First-principles data

| formula | symmetry | system | functional | remark | result | experimental value |
|---|---|---|---|---|---|---|
| Ni2FeTl | P4/nmm | - | r²SCAN | - | volumetric mass density 10.02 g/cc; decomposition energy (negative if stable) 239 meV per atom; cohesive energy 3.87 eV atom⁻¹; DOS at the Fermi level 0.70 per eV per atom | - |
| CoTi2Se4 | C2/m, monoclinic | - | r²SCAN | - | mean atomic volume 19.0 Å3/atom | - |
| KBa3CaB3N6 | R-3m, rhombohedral | - | r2SCAN+U ΔSCF, scaled to measurement | - | estimated lowest 4f→5d absorption energy of Ce³⁺ 2.42 eV | - |
| KY3H2F8 | F-43m, cubic | - | HSE06 | - | formation energy per atom -3.42 eV atom⁻¹ | - |
| V12Re3Ru | Pm-3m | - | r²SCAN | - | mean atomic volume 13.4 Å3/atom | - |
| MgAgIn | F-43m, cubic | (210) surface | r²SCAN | - | surface energy per unit area 0.73 J/m2 | - |
| CaTe | F-43m | no spin | r2SCAN+rVV10 | - | formation energy per atom -1.60 eV atom⁻¹ | CaTe (B1, Fm-3m): formation enthalpy -263.6 kJ/mol (298.15 K) |
| Hf3Zr2Nb3N8 | Im-3m, cubic | neutral N-site vacancy, μ_N at the N-rich limit | r²SCAN | - | defect formation enthalpy ΔHf 0.35 eV | - |
| Sc6Nb3C8 | P1, triclinic | - | r²SCAN | the magnetic order is undecided | total magnetic moment per atom 0.06 μB per atom | - |
| V2Al5Ge | P-4m2 | - | r²SCAN | - | volumetric mass density 4.46 g/cc; cohesive energy 4.14 eV atom⁻¹; DOS at the Fermi level 0.414 per eV per atom | - |
| LiCa2CeSeS3 | Pnma, orthorhombic | - | r²SCAN | - | volumetric mass density 3.49 g/cc; decomposition energy (negative if stable) 30 meV per atom; cohesive energy 4.85 eV atom⁻¹ | - |
| Ta10NbPd | P4/mmm, tetragonal | - | GGA-PBEsol | - | B0 210 GPa | - |
| Cu7Se4 | Pnma, orthorhombic | - | r²SCAN | - | formation energy per atom -0.14 eV atom⁻¹ | - |
| KTaW6S14 | P-6 | - | r2SCAN+rVV10 | - | total magnetic moment per atom 0.00 μB per atom | - |
| CsBeAlTe2Se | C2221, orthorhombic | - | r2SCAN+rVV10 | - | formation energy per atom -0.88 eV atom⁻¹ | - |
| Sc4Hf3S12 | C2/m, monoclinic | - | r2SCAN+D4 | - | mean atomic volume 21.9 Å3/atom | - |